crystal & case & method & result \\
\hline
clean molybdenum (110) surface & reaction SiMe2(NMe2)2 → C6H17N2Si* + H* (by C-H scission; SiMe2(NMe2)2 = bis(dimethylamino)dimethylsilane), surface cell area 1.12 nm² & r2SCAN+rVV10 & C-H distance at the transition state (a bond that the reaction breaks) 1.44 Å; lower bound on the transition state's imaginary frequency 982 cm-1; zero-point correction to the transition-state energy (relative to the separated reactants) -0.11 eV \\
bare Cu(111) & reaction C2H5O* → C2H4O + H* at a full inhibitor layer of ethanol (bound by EtOH → C2H5O* + ½ H2; 4.7 per nm²), 1.48 nm² cell & r2SCAN+rVV10 & C-H distance at the transition state (a bond that the reaction breaks) 1.67 Å; O-Cu distance at the transition state (a bond that the reaction breaks, shortest of 3) 2.02 Å; O-Cu distance at the transition state (a bond that the reaction breaks, longest of 3) 3.12 Å; lower bound on the transition state's imaginary frequency 801 cm-1; zero-point correction to the activation barrier -0.23 eV \\
clean tungsten (110) surface & reaction BuCCH → C6H9* + H* (by C-H scission; BuCCH = 1-hexyne), surface cell area 1.13 nm² & r2SCAN+rVV10 & C-H distance at the transition state (a bond that the reaction breaks) 1.65 Å; lower bound on the transition state's imaginary frequency 1096 cm-1; zero-point correction to the transition-state energy (relative to the separated reactants) -0.17 eV \\
clean ruthenium (0001) surface & reaction phenol → C6H5O* + H* (by C-H scission), surface cell area 1.01 nm² & r2SCAN+rVV10 & C-H distance at the transition state (a bond that the reaction breaks) 1.67 Å; lower bound on the transition state's imaginary frequency 890 cm-1 \\